Computed values

Task: estimate the N12 result for the (1 0 1) surface of Pd$_{2}$Sc$_{3}$ (P4/mmm) (12.8-Å-thick slab) (remark: doubtful: it includes the strain energy of another functional's geometry).
Answer: surface energy 1.63 J/m2

Q: What does PBEsol give for the (110) surface of Hf2Au3 (P4/nmm) (9.9 Å film)?
A: The surface energy is 1.53 J/m2.

Task: estimate the PBEsol result for the (1 0 0) surface of CTiV (I$\bar{4}$m2) (8.2-Å-thick slab).
Answer: surface energy 2.27 J/m2

Task: estimate the AM05 result for the (110) surface of Mg4ZrAg5 (P4/mmm) (8.9 Å film) (remark: doubtful: it includes the strain energy of another functional's geometry).
Answer: surface energy 1.22 J/m2

Q: What does BEEF-vdW give for the (10$\bar{1}$0) surface of IrLa$_{3}$Pd$_{2}$Sn$_{3}$ (P$\bar{6}$2m) (19.6-Å-thick slab) (remark: doubtful: it includes the strain energy of another functional's geometry)?
A: The surface energy is 1.03 J/m2.

Task: estimate the HSE06 result for the (1 1 0) surface of Mo$_{4}$PtTa$_{5}$ (P4/mmm) (9.1-Å-thick slab) (remark: doubtful: it includes the strain energy of another functional's geometry).
Answer: surface energy 2.79 J/m2

Q: What does LDA give for the (1 0 0) surface of Ag$_{2}$CuSe$_{4}$Sn (I$\bar{4}$2m) (8.5-Å-thick slab) (remark: doubtful: it includes the strain energy of another functional's geometry)?
A: The surface energy is 0.69 J/m2.

Task: estimate the PET-OMat-S (machine-learned potential) result for the (0 0 1) surface of Ag$_{2}$Pt (P2/m) (12.3-Å-thick slab).
Answer: surface energy 1.04 J/m2

Task: estimate the r2SCAN result for the (10$\bar{1}$1) surface of NTi$_{2}$ (P$\bar{3}$1m) (12.9-Å-thick slab).
Answer: surface energy 2.41 J/m2

Task: estimate the PBEsol result for the (11$\bar{2}$0) surface of AlZn$_{3}$ (R$\bar{3}$m) (8.4-Å-thick slab).
Answer: surface energy 0.91 J/m2

Q: What does MEAM (force field) give for the (0 0 1) surface of PtV$_{11}$ (Immm) (18.7-Å-thick slab)?
A: The surface energy is 2.59 J/m2.

Task: estimate the r²SCAN+D3(BJ)-ATM result for the (1 1 0) surface of CuHf$_{4}$Pd (P4/mmm) (11.2-Å-thick slab).
Answer: surface energy 2.18 J/m2

Task: estimate the r2SCAN result for the (0 1 0) surface of AgCa$_{6}$Pt$_{5}$ (Cmmm) (14.6-Å-thick slab).
Answer: surface energy 0.83 J/m2

Task: estimate the BLYP result for the (1 1 0) surface of C$_{5}$Ta$_{2}$Zr$_{4}$ (C2/m) (9.3-Å-thick slab) (remark: doubtful: it includes the strain energy of another functional's geometry).
Answer: surface energy 2.11 J/m2

Q: What does PBEsol give for the (1 0 0) surface of GeNiSiTi (Pmn2$_{1}$) (3.8-Å-thick slab)?
A: The surface energy is 1.44 J/m2.

Task: estimate the r²SCAN+rVV10 result for the (111) surface of Ti2Rh6B (Fm-3m) (9.0 Å film).
Answer: surface energy 2.80 J/m2